Simulation summary

vanadium pentoxide in No. 91 by HSE06 -> net magnetization 0.0 μB per atom
Ti5Si3C in P63/mcm, (21-32) surface by r2SCAN -> surface formation energy 2.4 J/m2